Simulation summary

Calculations on Mn2STe (R-3m) with PBE (remark: not the ground state) yield a ρ_calc of 5.802 g cm⁻³, a mean distance to the closest neighbouring atom of 2.611 angstrom, a cell length a of 3.759 angstrom, a length of lattice vector c of 18.91 angstrom and a ⟨d⟩ from the Mn site to its 6 NNs of 2.691 angstrom.

Calculations on ScGe (Fm-3m) with LDA yield a ρ_calc of 4.986 g cm⁻³, a mean distance to the closest neighbouring atom of 2.695 angstrom, a cell length a of 5.390 angstrom and a ⟨d⟩ from the Sc site to its 6 NNs of 2.695 angstrom.